At the CCSD(T) with measured sublimation enthalpies and rev-vdW-DF2's formation energy of the solid level, the reaction 2 Ni(CH2CHCH2)Cp(g) + 31 Al(CH3)2Cl(g) → Ni2Al3(s) + 25/2 AlCp(g) + 31/2 Al(CH3)Cl2(g) + 97/2 H2(g) shows a ΔH(298 K) of reaction of 31.34 eV.
At the ωB97M(2) with measured sublimation enthalpies level, W(s) formation from WCl6(g) and 6 SiH(CH3)3(g) with 6 SiCl(CH3)3(g) and 3 H2(g) as by-products (remark: the same calculation in ωB97M-V missed its lab check) shows a ΔH(298 K) of reaction of -5.97 eV.
At the ωB97M-V with measured sublimation enthalpies level, the reaction Rh(CH2CHCHCH2)Cp(g) + 47/6 O3(g) → Rh(s) + 9 CO2(g) + 11/2 H2O(g) (remark: this method missed its lab check) shows a ΔH(298 K) of reaction of -67.20 eV.
At the CCSD(T) with measured sublimation enthalpies level, the reaction Ni(Me-amd)2(g) + 2 N2H4(g) → Ni(s) + 8 HCN(g) + 9 H2(g) (Me-amd: N,N'-dimethylacetamidinate) shows a ΔH(298 K) of reaction of 7.63 eV.
At the ωB97M-V with measured sublimation enthalpies and rev-vdW-DF2's formation energy of the solid level, the reaction Sc(acac)3(g) + 11/2 Si2Cl6(g) + 1/2 H2(g) → ScSi(s) + 10 SiCl2(g) + 9/2 C2H2(g) + 6 CO(g) + 13 HCl(g) (acac: acetylacetonate) (remark: this method missed its lab check) shows a ΔH(298 K) of reaction of 45.28 eV.
At the ωB97M(2) with measured sublimation enthalpies and rev-vdW-DF2's formation energy of the solid level, 5 TiCl4 + 16 SiH2Cl2 → Ti5Si3 + 13 SiCl4 + 16 H2 (Ti5Si3 solid, all other species gaseous) (remark: the same calculation in ωB97M-V missed its lab check) shows a ΔH(298 K) of reaction of -1.97 eV.
At the CCSD(T) with measured sublimation enthalpies level, the reaction 1/2 [Cu(Me-amd)]2(g) → Cu(s) + 1/2 HMe-amd(g) + 1/2 CH3CHNCH3(g) + 1/2 HCN(g) (HMe-amd: N,N'-dimethylacetamidine, Me-amd: N,N'-dimethylacetamidinate) shows a ΔH(298 K) of reaction of 0.58 eV.
At the ωB97M-V with measured sublimation enthalpies level, the reaction Ru(C2H5)Cp(CO)2(g) + 71/12 O3(g) → Ru(s) + 9 CO2(g) + 13/4 H2(g) + 7/4 H2O(g) (remark: this method missed its lab check) shows a ΔH(298 K) of reaction of -49.53 eV.
According to CCSD(T) with measured sublimation enthalpies, the reaction Ir(CH2CHCHCH2)Cp(g) + 4/3 O3(g) → Ir(s) + CpH(g) + 5/6 CH2CHCHCH2(g) + 2/3 CO2(g) + 4/3 O2(g) has a ΔH(298 K) of reaction of -5.02 eV.
According to ωB97M(2) with measured sublimation enthalpies and rev-vdW-DF2's formation energy of the solid, the deposition of MoSi2(s) from Mo(CO)6(g) and 4 Si2Cl6(g), releasing 6 SiCl4(g) and 6 CO(g) (remark: the same calculation in ωB97M-V missed its lab check) has a ΔH(298 K) of reaction of 0.72 eV.
According to ωB97M(2) with measured sublimation enthalpies, the reaction MoOCl4(g) + 4/3 Al(CH3)3(g) → Mo(s) + 4/3 AlCl3(g) + CO(g) + 3/2 H2(g) + 3 CH3(g) (remark: the same calculation in ωB97M-V missed its lab check) has a ΔH(298 K) of reaction of 2.33 eV.